DFT results

| crystal | space group | case | functional | remark | result | lab value |
|---|---|---|---|---|---|---|
| AuSn | - | (110)-oriented film, thickness ≈ 15 Å | DFT-PBEsol | - | a-axis length 3.483 Å; lattice parameter b 4.926 Å; avg. NN distance r$_{NN}$ 2.961 Å; geometric thickness (center to center of the outermost atoms) 12.46 Å | - |
| CdCsCl$_{2}$Br | P4/mmm | neutral vacancy on the Cl sublattice, 40-atom host supercell | DFT-r2SCAN | - | mean radial shift ⟨Δr⟩ of the defect's first neighbours (negative if inward) 0.177 Å; largest atomic shift in the host crystal 0.240 Å | - |
| SnSrO$_{3}$ | R$\bar{3}$c | - | WC | - | calculated largest E$_{g}$ near the Fermi energy 1.815 eV; calculated E$_{LUMO}$ − E$_{HOMO}$ 1.815 eV | SnSrO3 (perovskite, Pnma): optical gap 4.06 eV |
| Au4AgCu2Sn5 | P3m1 | Zn substituting for Au (site 2 of 4), 1 in 12 | r²SCAN+SOC | - | DOS within ~0.4 eV of E$_{F}$ 0.371 states/eV per atom | - |
| Sn2Ge5Si9 | P1 | neutral Si vacancy (site 4 of 9), 32-atom cell, from the pure elements | PET-OMat-S (machine-learned potential) | - | energy of formation 1.33 eV | - |
| Cu$_{3}$Au$_{2}$ | - | (001)-oriented film, approx. thickness 15 Å, Ag instead of the outermost Au | DFT-r2SCAN | - | work function Φ 4.17 eV | - |
| GeSiC(110) surface | I4$_{1}$md | 3.6 Å thick | rev-vdW-DF2 | - | work function Φ 4.67 eV | - |
| Ta$_{2}$HfSi$_{2}$ | P4/mbm | neutral vacancy on the Hf sublattice, 30-atom host supercell, chemical potentials taken from the elemental phases | DFT-r2SCAN | - | energy of formation 3.64 eV | - |
| PdYBC | P4/nmm | neutral vacancy on the B sublattice, 32-atom host supercell | DFT-PBEsol | - | DOS within ~0.4 eV of E$_{F}$ 0.229 states/eV per atom | - |
| InZn$_{3}$AgS$_{5}$ | P1 | S-site Cl (site 5 of 10), 1-in-20 replacement | DFT-PBEsol | doubtful: the moment doesn't fit the electron count, so bands are partly filled on this k-mesh | total magnetization of the cell 0.750 μ_B; largest atomic spin magnetic moment 0.175 μ_B | - |
| AlAgZr | - | (001)-oriented film, ≈11-Å-thick layer, indices in the ordered crystal's lattice basis | DFT-PBEsol | - | DOS within ~0.2 eV of E$_{F}$ 0.693 states/eV per atom | - |
| Mg2Ti4CN | P-3m1 | (11-20) surface, 7.6 Å film | DFT-HSE06 | - | calculated band-gap energy 0.00 eV | - |
| Sn$_{2}$Pt$_{4}$YCa(11$\bar{2}$0) surface | P$\bar{6}$m2 | 6.8 Å thick | DFT-HSE06 | - | calculated band-gap energy 0.00 eV | - |
| ZnCoBa$_{2}$N | P4/mmm | Co-site Ir, 1-in-6 replacement | optB88-vdW | doubtful: it includes the strain energy of another functional's geometry | substitutional energy -0.71 eV | - |
| AuGeTe$_{4}$ | - | (100)-oriented film, thickness: approx. 10 Å, indexing: ordered cell, substitution: Se for outermost Te | DFT-PBEsol | - | work function Φ 5.42 eV | - |
| Ni$_{4}$Pt$_{4}$Mg | I4/mmm | - | DFT-HSE06 | - | magnetic moment per atom 0.55 μ_B/atom | - |
| La2Pd3Ga4Sn | P-4m2 | neutral H interstitial, 30-atom cell, from the pure elements | r²SCAN+D3(BJ)-ATM+SOC | doubtful: it includes the strain energy of another functional's geometry | energy of formation -0.12 eV | - |
| Mo$_{4}$WSi$_{3}$(101) surface | I4/mcm | 6.6 Å thick | MVS | - | work function Φ 4.40 eV | - |
| Ga$_{2}$InLa$_{4}$(10$\bar{1}$1) surface | R$\bar{3}$m | 13.4 Å thick | mBEEF | - | DOS within ~0.2 eV of E$_{F}$ 0.815 states/eV per atom | - |
| alpha-SrSiO$_{3}$ | - | Sr-site K (site 2 of 2), 1-in-6 replacement | r²SCAN+rVV10 | - | substitutional energy 5.80 eV | - |
| FeCr$_{4}$(100) surface | C2/m | 11.5 Å thick | DFT (LDA) | doubtful: it includes the strain energy of another functional's geometry | surface energy 4.18 J m⁻² | - |
| CuAuCs$_{2}$Se$_{2}$(010) surface | C2/m | 10.8 Å thick | DFT-r2SCAN | - | calculated band-gap energy 1.20 eV | - |
| Y2GeO5 | C2/c | P substituting for Ge, 1 in 4 | DFT-HSE06 | - | calculated largest E$_{g}$ near the Fermi energy 5.689 eV; calculated E$_{LUMO}$ − E$_{HOMO}$ 0.000 eV | - |
| Pb$_{3}$SSe$_{2}$(11$\bar{2}$0) surface | P$\bar{3}$m1 | 6.4 Å thick | DFT-r2SCAN | - | avg. NN distance r$_{NN}$ 2.845 Å; extent of the slab's atomic coordinates along the surface normal 4.272 Å; shortest interatomic distance 2.703 Å | - |
| Ga$_{2}$PdLaSi(100) surface | Imm2 | 4.2 Å thick | DFT-r2SCAN | - | DOS within ~0.2 eV of E$_{F}$ 0.505 states/eV per atom | - |
| Cu$_{4}$LiNi$_{7}$ | Pmm2 | - | DFT-r2SCAN | - | DOS within ~0.4 eV of E$_{F}$ 0.834 states/eV per atom; spin polarisation in the vicinity of the Fermi level -58.15 %; largest atomic spin magnetic moment 0.640 μ_B; ΔH$_{mix}$ relative to Ni$_{7}$Cu$_{5}$ (Pmm2) and Ni$_{7}$Li$_{5}$ (Pmm2) -11.46 meV/atom | - |
| rutile MoO$_{2}$(110) surface | P4$_{2}$/mnm | 10.4 Å thick | SCAN+rVV10 | - | work function Φ 5.43 eV | MoO2 (P21/c): work function 5.9 eV (photoemission spectroscopy) |
| ZnIr$_{4}$Ca$_{2}$Ge$_{3}$ | C222 | Ge-site Sb (5-fold site), 1-in-9 replacement | DFT-HSE06 | - | DOS within ~0.4 eV of E$_{F}$ 0.308 states/eV per atom | - |
| ZnCd$_{2}$SSe$_{2}$(11$\bar{2}$0) surface | P3m1 | 4.1 Å thick | DFT-r2SCAN | - | calculated band-gap energy 2.52 eV | - |
| Zr$_{4}$CN$_{3}$(110) surface | P4/mmm | 4.6 Å thick | r²SCAN+D3(BJ) | - | surface energy 2.00 J m⁻² | - |
| TiMgO$_{3}$ | P$\bar{1}$ | - | HISS | - | calculated band-gap energy 6.16 eV | TiMgO3 (geikielite, R-3): band gap 3.7 eV |
| Hf2ZrIn3 | Cmmm | (010) surface, 13.1 Å film | SOGGA | - | work function Φ 3.91 eV | - |